Computed values

- In-Ga-Zn oxide (amorphous, 4:2:3 metal atomic ratio), In atom (bonded to 5 O; 3.83 Å from the defect) at interstitial H (charge -1; as a hydroxyl; nearest metals Zn at 2.4 Å, In at 2.7 Å, In at 2.8 Å, In at 2.8 Å and Ga at 3.4 Å): HSE06 on r2SCAN geometries (remark: such values missed their lab check, which had only other elements; a learned potential made the glass; it may ionize in a larger cell; metals trap two of the electrons, and in HSE06 such forms are almost never as stable as charge +1; includes a lasting rearrangement of the glass) ¹¹⁵In quadrupolar coupling constant C_Q 179 MHz